* D024 TiPt3 (space group P63/mmc): PBEsol+DMFT largest long-lived d-shell local moment in the paramagnetic state 0.076 Bohr magnetons, maximum equal-time d-shell moment 1.556 Bohr magnetons
* Fe$_{11}$Si$_5$ (space group #221): LDA (remark: doubtful: the average over energy may be far from the value at the Fermi level itself, and can even change the other way) DOS spin polarization near E$_F$ 27.27 %
* Mg$_3$NiO$_4$ (space group #65), neutral Ni-site vacancy (VNi), 32-atom cell: HSE06 (remark: doubtful) calculated largest gap near E$_F$ 1.145 eV
* AgAlS$_2$ (space group #156), substitutional Ru on the Ag site (RuAg), 1 in 9: HSE06 calculated HOMO-LUMO energy gap ΔE$_{HL}$ 1.872 eV, total spin moment m$_s$ of the cell 3 Bohr magnetons, maximum spin magnetic moment on a single atom 2.188 Bohr magnetons
* AsP$_3$, substitutional Se on the As site (SeAs) in a sheet, 1 in 12: r2SCAN (remark: doubtful) ionization potential 5.5 eV
* Sn$_3$Ge$_7$Si$_2$ (space group #5), neutral Sn-site vacancy (VSn) (next to 2 Ge and 2 Sn), 36-atom cell: vdW-DF3-opt2 average DOS within approximately ±0.4 eV of the Fermi level 0.171 states/eV per atom
* ZnTe (space group #181), substitutional Fe on the Zn site (FeZn), 1 in 12: HSE06 substitutional energy 0.5 eV
* CaCu$_2$O$_3$ (space group #59), substitutional Ge on the Cu site (GeCu), 1 in 16: PBEsol average DOS within approximately ±0.4 eV of the Fermi level 0.297 states/eV per atom
* InGaAsSb (010) surface (space group #8), 4.3 Å film: r2SCAN calculated E$_g$ 1.6 eV
* ZrTiZn4 (space group F-43m), Ni substituting for Zn, 1 in 16: HSE06 (remark: doubtful) total spin moment m$_s$ of the cell 11.53 Bohr magnetons
* CsRb3Br4F4 (space group Amm2): r2SCAN (remark: doubtful) harmonic average of the effective mass of holes over crystal directions 2.361 m₀
* InAl$_2$As$_3$ (space group #1), neutral In-site vacancy (VIn) (site 2 of 2), 24-atom cell, from the pure elements: optPBE-vdW (remark: doubtful: it includes the strain energy of another functional's geometry) E$_{form}$ 2.5 eV
* Ti3TaAl2N2 (space group P3m1), O substituting for N (next to 3 Ta and 3 Ti), 1 in 8: mBEEF average DOS within approximately ±0.4 eV of the Fermi level 0.436 states/eV per atom
* In4AlAs4Sb (space group I-4m2), neutral As interstitial, 30-atom cell, from the pure elements: r2SCAN E$_{form}$ 2.6 eV
* rutile MgF$_2$, substitutional Bi on the Mg site (BiMg), 1 in 8: PBEsol total spin moment m$_s$ of the cell 1 Bohr magnetons
* V6RuPd (space group Pm-3), neutral Ru-on-V antisite, 32-atom cell: HSE06 average DOS within approximately ±0.4 eV of the Fermi level 0.615 states/eV per atom
* ordered InP$_{0.8}$As$_{0.2}$ (11$\bar{2}$0) surface (space group #166), 3.9 Å film: LDA calculated E$_g$ 0.0 eV
* Cu$_2$GeS$_3$ (space group #36): HISS electron band mass 0.25 m₀
* TaNb2Mo5 (space group I4/mmm), (100) surface, 9.0 Å film: LDA (remark: doubtful: it includes the strain energy of another functional's geometry) surface energy per unit area 3.2 J/m²
* BaAu3Ge (space group P4/nmm), In substituting for Au (site 1 of 3), 8.33% In: r2SCAN average DOS within approximately ±0.4 eV of the Fermi level 0.383 states/eV per atom
* rock-salt SrS (space group #225), neutral interstitial H (H$_\text{i}$), 32-atom cell: MS0 calculated largest gap near E$_F$ 1.544 eV, calculated HOMO-LUMO energy gap ΔE$_{HL}$ 1.081 eV [measured: undoped SrS (Fm-3m): band gap 4.1 eV (298 K)]
* ordered WS$_{1.5}$Se$_{0.5}$ (space group #8), isolated sheet, 1 layer: r2SCAN+rVV10 harmonic average of the effective mass of holes over crystal directions 0.424 m₀
* Sr$_2$IrPdO$_6$ (space group #2): r2SCAN lattice parameter a 5.055 Å, lattice parameter b 5.389 Å, c-axis length 5.926 Å
* BaAl2Sn2 (space group P4/nmm): PET-OMAD-S (machine-learned potential) isotropic shear modulus μ (Hill approximation) 14.00 GPa, E$_{Hill}$ 38.14 GPa, C11 59.99 GPa, C12 39.83 GPa, C13 37.09 GPa, C33 67.43 GPa